First-principles data

Crystal	System	Theory	Remark	Result
rearranged form of amorphous HfO2 with F, then modified (O replaced by 2 F: 2.5 per nm²)	recoil ejection of HfF4 from the surface, kick along the outward normal to the group HfF4 as a whole with ligands that it shared with its neighbours, which has 1 Hf-F, 1 Hf-O and 3 F-Hf bonds to the surface and whose Hf lies 1.86 Å below the highest atom, 1.19 nm² cell at 0 K, one trajectory after a recoil of 9.157 eV	r2SCAN molecular dynamics	may be off, as the trajectory didn't conserve energy well; a learned potential made the glass	restoring force on HfF4 at 20.04 fs 5.22 eV/Å; restoring force on HfF4 at 44.04 fs 4.93 eV/Å; restoring force on HfF4 at 74.04 fs 3.21 eV/Å; restoring force on HfF4 at 116.04 fs 1.42 eV/Å; restoring force on HfF4 at 167.04 fs 0.47 eV/Å; restoring force on HfF4 at 224.04 fs 0.33 eV/Å
vacuum-separated ZrO2 (010) slab containing 6 cation planes and constructed from the non-centrosymmetric orthorhombic structure (space group Pca2_1)	polar axis along c, 2 NH3 adsorbed on each surface per 27 Å² cell	r2SCAN+rVV10	not checked against measurements	surface relaxation of the metal-layer spacing d_1,2 compared with the bulk crystal (first layer outermost, mean of both surfaces) -2.8 %; surface relaxation of the metal-layer spacing d_3,4 compared with the bulk crystal (first layer outermost, mean of both surfaces) -0.7 %
α-cristobalite SiO2(101) with 4.9 single silanols per nm²	band of the O-H stretch of weakly hydrogen-bonded OH bonded to Si (2 modes per cell) at the reacting site after the step O-HfCl3* + O → O-HfOCl2* + Cl (earlier: HfCl4 binds at O-H and loses Cl as HCl), 1.6 nm² cell	PBEsol	such values missed their lab check in r2SCAN+rVV10; the product may have lower forms	intensity-weighted band centre (harmonic) 3614 1/cm
amorphous ternary oxide containing indium and gallium in a mole ratio of 1 to 2	O atom (neighbours Ga at 1.84 Å (which has 4 O), In at 2.08 Å (5 O), In at 2.27 Å (5 O)), pristine, quenched model 7, 1 eV broadening, energies calibrated against the measured ZnO peak	r2SCAN with half a core hole	not checked against measurements; a learned potential made the glass	O K-edge XAS peak cross-section (1st of 4 peaks) 0.78 Mb; oxygen K-edge photoabsorption cross section at peak 2 of 4 0.80 Mb; O K-edge absorption cross section at the 3rd of 4 peaks 1.04 Mb; σ_abs at the 4th of 4 O K-edge maxima 0.82 Mb